Computed values

| formula | symmetry | system | functional | result | expt. |
|---|---|---|---|---|---|
| LiMoO₂ | I4₁/amd, tetragonal | - | r2SCAN+U | resultant moment per magnetic site with spin orientations relaxed 0.00 μ_B | - |
| FeRhO₂(SO₄) | C222, orthorhombic | - | r2SCAN+U+rVV10 | mass per unit volume 3.81 g/cm^3 | - |
| Hf₄Nb₅Si₉ | P-1, triclinic | - | the learned potential PET-MAD, at its own relaxed structure and not DFT's | volume V after geometry optimisation with a machine-learned force field 16.18 A^3/atom; formation energy from a machine learning potential at its own optimized geometries -0.697 eV per atom; energy relative to competing phases from a machine-learning potential at its own optimized geometries 104 meV atom⁻¹ | - |
| MgAl₂SiN₄ | Pc, monoclinic | - | evGW0 | calculated electronic band gap 6.4 eV | - |
| Al₂CS | P-3m1, trigonal | - | r2SCAN+rVV10 | formation enthalpy -0.7 eV per atom | - |
| V₂SiSe₅ | R-3m, rhombohedral | - | r2SCAN+rVV10 | mass per unit volume 5.25 g/cm^3; formation energy with respect to competing phases 144 meV atom⁻¹; atomisation energy per atom 4.20 eV per atom; density of states at the Fermi level 0.41 per eV per atom | - |
| Ni₂Pt₃ | P-1, triclinic | - | r²SCAN | total magnetic moment per atom 0.6 μB/atom | - |
| Cd₄TeSe₃ | R3m, rhombohedral | - | r2SCAN+rVV10 | K0 50 GPa | - |
| LiBe₄N₃ | R-3m, rhombohedral | - | r²SCAN | K0 165 GPa | - |
| WNi₃Cu₂ | Pmc2₁, orthorhombic | - | r²SCAN | total magnetic moment per atom 0.0 μB/atom | - |
| Gd₄MgMnCr₂O₁₂ | P-1, triclinic | couplings: orders-hse06, transition: Curie, tesla: 5 | HSE06 fit to orders, Monte Carlo | Curie temperature TC from exchange parameters fitted to HSE06 energies of magnetic configurations 32 K | - |
| ZnGaAlAs₂S (010) surface | Imm2, orthorhombic | - | r²SCAN | ionization potential (IP) 5.6 eV | - |
| FeMoO4 | P21 | - | r2SCAN+U | formation enthalpy -1.8 eV per atom | FeMoO4 (phase not stated): formation enthalpy = -1075 kJ/mol (298 K) |
| Mg₂Zn₂SiN₄ | Pbca, orthorhombic | - | r²SCAN | cell volume per atom 12 A^3/atom | - |
| Ti3BO | Cmcm | (130) surface | r²SCAN | work function φ 3.8 eV | - |
| ZrAs₂Se₅ | P-1, triclinic | - | r2SCAN+rVV10 | total magnetic moment per atom 0.0 μB/atom | - |